Task: estimate the GGA-PBEsol result for PbMg5TeSSe4 in Cm (remark: doubtful: the cell and its end members may not have kept one structure).
Answer: energy of mixing from PbMg5S2Se4 and PbMg5Te2Se4 in the Cm structure 17.86 meV/atom